First-principles data

With LAK, we obtain for an Ir substitutional on Si (IrSi) (site 5 of 5) in carborundum [#156] (sublattice concentration 1/20) (remark: doubtful: it includes the strain energy of another functional's geometry) a ΔE_sub of 4.43 eV. Calculations on a (11-20) thin film of CoNiCu₃ (thickness of about 7 Å, with substitution of the outermost Co by Pt) with PBEsol yield a ⟨dNN⟩ of 2.412 Å, a separation of the outermost nuclei along the surface normal of 6.235 Å and a minimum distance d_min from a substitution site to any atom in the rest of the slab of 2.507 Å. Calculations on a 2D form of InRhBr₆ [#5] (1 monolayer) with HSE06+D3 yield a VBM depth below vacuum of 7.65 eV. Calculations on neutral antisite Hf on the Pt sublattice (HfPt) (site 2 of 2) in HfTiPt₂Se₈ [#5] (36-atom supercell) with HSE06+D3(BJ) yield a computed width of the largest electronic gap close to EF of 1.102 eV and a computed energy gap between occupied and unoccupied states of 1.102 eV. With PBEsol, we obtain for FeCo₄ (110) [#87] (film thickness 13.2 Å) a total magnetic moment per atom of 1.93 μ_B/atom. Calculations on a neutral Se vacancy (VSe) in a sheet of boron monoselenide (36-atom supercell) with r²SCAN yield a separation of the outermost nuclei along the surface normal of 3.574 Å, an average nearest-neighbor outward relaxation at the defect site of 0.103 Å and a largest displacement magnitude among host-lattice atoms of 0.103 Å. Calculations on a neutral P vacancy (site 3 of 4) in TaNbP2 [C2] (36-atom cell, from the pure elements) with r2SCAN+D3(BJ)-ATM (remark: doubtful) yield an E_form of 4.47 eV. With PBEsol, we obtain for a neutral In vacancy (VIn) in Zr₄InC₂Se [#187] (32-atom supercell) an electronic density of states near the Fermi level (within about 0.4 eV) of 0.357 states/eV per atom.